Simulation summary

crystal & space group & theory & remark & electron band mass [m_0] \\
\hline
TiZrPb$_{2}$O$_{6}$ & P4/mmm, no. 123 & AM05 & doubtful & 0.74 \\
hexagonal CdCsBr$_{3}$ & - & PBE+D3(BJ) & - & 0.33 \\